First-principles data

* SrAl2O4 (P21, #4): r²SCAN wavenumber of the most intense Raman band 464 cm⁻¹, percentage of the total Raman spectral area in the strongest line 42, scattering efficiency of the most intense Raman band 26 ×10⁻⁹ per cm per sr, combined scattering efficiency of all Raman-active modes 62 ×10⁻⁹ per cm per sr, average ion-clamped dielectric constant 2.75
* Al5P3S3 (Pmm2, #25): r²SCAN wavenumber of the most intense Raman band 162 cm⁻¹, percentage of the total Raman spectral area in the strongest line 45, scattering efficiency of the most intense Raman band 460 ×10⁻⁹ per cm per sr, combined scattering efficiency of all Raman-active modes 1000 ×10⁻⁹ per cm per sr, average ion-clamped dielectric constant 5.76
* CaPtTeO6 (P312, #149): r²SCAN wavenumber of the most intense Raman band 678 cm⁻¹, percentage of the total Raman spectral area in the strongest line 62, scattering efficiency of the most intense Raman band 590 ×10⁻⁹ per cm per sr, combined scattering efficiency of all Raman-active modes 960 ×10⁻⁹ per cm per sr, average ion-clamped dielectric constant 4.25
* Ba2GeO4 (P21/c): r²SCAN wavenumber of the most intense Raman band 753 cm⁻¹, percentage of the total Raman spectral area in the strongest line 30, scattering efficiency of the most intense Raman band 100 ×10⁻⁹ per cm per sr, combined scattering efficiency of all Raman-active modes 350 ×10⁻⁹ per cm per sr, average ion-clamped dielectric constant 3.45
* YAg3Te3 (R-3, #148): r²SCAN+rVV10 and r²SCAN wavenumber of the most intense Raman band 53 cm⁻¹, percentage of the total Raman spectral area in the strongest line 27, scattering efficiency of the most intense Raman band 4100 ×10⁻⁹ per cm per sr, combined scattering efficiency of all Raman-active modes 15000 ×10⁻⁹ per cm per sr, average ion-clamped dielectric constant 10.12
* Cd4Se3S (Pmn21, #31): r²SCAN+rVV10 and r²SCAN wavenumber of the most intense Raman band 167 cm⁻¹, percentage of the total Raman spectral area in the strongest line 15, scattering efficiency of the most intense Raman band 32 ×10⁻⁹ per cm per sr, combined scattering efficiency of all Raman-active modes 210 ×10⁻⁹ per cm per sr, average ion-clamped dielectric constant 6.12
* CaCu2SiSe4 (I-42m, #121): r²SCAN wavenumber of the most intense Raman band 227 cm⁻¹, percentage of the total Raman spectral area in the strongest line 38, scattering efficiency of the most intense Raman band 2200 ×10⁻⁹ per cm per sr, combined scattering efficiency of all Raman-active modes 6000 ×10⁻⁹ per cm per sr, average ion-clamped dielectric constant 6.99
* SnSe2 (I-42d, #122): r²SCAN+rVV10 and r²SCAN wavenumber of the most intense Raman band 172 cm⁻¹, percentage of the total Raman spectral area in the strongest line 77, scattering efficiency of the most intense Raman band 12000 ×10⁻⁹ per cm per sr, combined scattering efficiency of all Raman-active modes 16000 ×10⁻⁹ per cm per sr, average ion-clamped dielectric constant 6.97; vs expt.: SnSe2 (P-3m1): electronic permittivity = 9.4 (along c, infrared reflectivity)
* CaY4Si3O13 (P63, #173): r²SCAN wavenumber of the most intense Raman band 870 cm⁻¹, percentage of the total Raman spectral area in the strongest line 18, scattering efficiency of the most intense Raman band 31 ×10⁻⁹ per cm per sr, combined scattering efficiency of all Raman-active modes 180 ×10⁻⁹ per cm per sr, average ion-clamped dielectric constant 3.39
* In2S3 (Imm2, #44): r²SCAN+rVV10 and r²SCAN wavenumber of the most intense Raman band 208 cm⁻¹, percentage of the total Raman spectral area in the strongest line 63, scattering efficiency of the most intense Raman band 3000 ×10⁻⁹ per cm per sr, combined scattering efficiency of all Raman-active modes 4700 ×10⁻⁹ per cm per sr, average ion-clamped dielectric constant 5.61; vs expt.: In2S3 (β, I41/amd): electronic permittivity = 6.5 (300 K, n-type)
* C12H10CdN2O4 (I4122): r²SCAN+rVV10 and r²SCAN wavenumber of the most intense Raman band 122 cm⁻¹, percentage of the total Raman spectral area in the strongest line 14, scattering efficiency of the most intense Raman band 200 ×10⁻⁹ per cm per sr, combined scattering efficiency of all Raman-active modes 1400 ×10⁻⁹ per cm per sr, average ion-clamped dielectric constant 2.86
* Sr2SnO4 (Cmce, #64): r²SCAN wavenumber of the most intense Raman band 574 cm⁻¹, percentage of the total Raman spectral area in the strongest line 68, scattering efficiency of the most intense Raman band 120 ×10⁻⁹ per cm per sr, combined scattering efficiency of all Raman-active modes 170 ×10⁻⁹ per cm per sr, average ion-clamped dielectric constant 3.64